Calculated properties

1. tetragonal PdIn₂F₅ (P4/mmm, No. 123): r²SCAN real part of the complex refractive index at 193 nm 1.046, extinction coefficient at 193 nm 1.284